Simulation summary

Mn4Rh4BiSb3 [P-43m]; AM05 (remark: doubtful: it includes the strain energy of another functional's geometry); ΔE_f -0.12 eV/atom
ordered BeSe0.5S0.5 [#65]; PBEsol; hole conductivity effective mass (directional harmonic mean) 0.583 m0; shear modulus (VRH average) 40.80 GPa; isotropic Young's modulus in the Voigt–Reuss–Hill (VRH) scheme 104.7 GPa; Γ-point frequency of the computational cell's topmost phonon branch 597.2 cm-1; mixing energy relative to BeS and BeSe in the P42/mnm structure 6.497 meV per atom; Poisson's ratio ν_H in the Hill approximation 0.283
Ba4Zn2SbAsBi2 [Cm]; PBE0; calculated electronic band gap 1.13 eV
gamma-indium(II) selenide [#160], +3% uniaxial strain along [1-100]; HSE06+D3(BJ); calculated smallest direct gap 0.909 eV; vs observed: unstrained InSe (rhombohedral, R3m): smallest direct gap 1.35 eV
Zr2Fe2Al [Immm], -1.5% uniaxial strain along [100]; EAM (force field) (remark: without LO-TO splitting); highest Γ-point phonon frequency 365 cm-1
SrB2S4 [#66]; revPBE0; calculated electronic band gap 4.35 eV
Mn2Co3Al [#65], +2.25% biaxial strain in the (100) plane; r2SCAN; softest optical mode frequency at q = 0 (negative if unstable) 151.8 cm-1
ordered Mg0.5Hg0.5PbP2 [#82]; HSE06; hole conductivity effective mass (directional harmonic mean) 0.076 m0
Cu2Sn [Fm-3m]; PET-OMat-S (machine-learned potential); softest optical mode frequency at q = 0 (negative if unstable) 112.0 cm-1
ordered Hf0.5Ti0.5N [#59]; HSE06; ΔE_f -1.77 eV/atom
double perovskite Ba2ScSbO6, +2.25% biaxial strain in the (001) plane; PET-OMAD-S (machine-learned potential); energy difference ΔE with respect to the unstrained lattice 11.81 meV per atom; mean biaxial stress (tension positive) 5.834 GPa
In2B3P5 [#44], on the lattice of Ga2B3P5; TASK; density of states N(E) averaged over approximately E_F ± 0.2 eV 0.040 states/eV per atom
Hg2ZnSe3 [#156], at 2 GPa; CHGNet 0.3.0 (machine-learned potential) (remark: doubtful: it relaxed to a cell whose proportions differ from the given one's by over 8%; without LO-TO splitting); highest Γ-point phonon frequency 183 cm-1
BaSrHgSb2 [#36]; HISS; calculated electronic band gap 0.77 eV
Sr3VAsO8 [#160]; PBEsol; softest optical mode frequency at q = 0 (negative if unstable) -68.44 cm-1; mean electronic dielectric constant ε_∞ 3.676; polarization-averaged long-wavelength refractive index 1.917; signed birefringence (n_ε − n_ω) 0.015
Sr2LuWO6 [#12], +2.25% shear strain between [100] and [010]; r2SCAN; nearest-neighbor distance averaged over all atoms 2.100 angstrom; minimum distance from Lu to its nearest neighbors 2.172 angstrom; maximum first-shell Lu–neighbour separation r_max 2.183 angstrom
Ga2Al2P3Sb [P3m1]; PET-OMAD-S (machine-learned potential); cell volume per atom 22.1 Å³/atom
Ag4Al [#71], on the lattice of Mg4Al; SevenNet-l3i5 (machine-learned potential); softest optical mode frequency at q = 0 (negative if unstable) -33.73 cm-1
Al4N2PAs [I-42m]; PET-OMat-S (machine-learned potential) (remark: without LO-TO splitting); highest Γ-point phonon frequency 523 cm-1
Sc3CuO6 [#2], +1.5% biaxial strain in the (010) plane; r2SCAN; a-axis length 3.308 angstrom; b-axis length 5.094 angstrom; c-axis length 6.704 angstrom; calculated density 4.427 g cm⁻³; nearest-neighbor distance averaged over all atoms 1.954 angstrom; minimum distance from Sc to its nearest neighbors 2.058 angstrom
HfO2 [P42/nmc], +4.5% uniaxial strain along [001]; HSE06; a-axis length 3.543 angstrom; c-axis length 5.383 angstrom; calculated density 10.35 g cm⁻³; nearest-neighbor distance averaged over all atoms 2.035 angstrom; minimum distance from O to its nearest neighbors 2.035 angstrom; maximum first-shell O–neighbour separation r_max 2.035 angstrom; vs observed: unstrained HfO2 (phase not stated): density 10.01 g/cm³
Cu6Zn2N [#225]; PET-OMat-S (machine-learned potential) (remark: without LO-TO splitting); highest Γ-point phonon frequency 503 cm-1
WNbMo4 [P-3m1]; PET-OMat-S (machine-learned potential); cell volume per atom 16.2 Å³/atom
CaAuAl6 [#123]; MACE-MPA-0 (machine-learned potential); bulk elastic modulus 70 GPa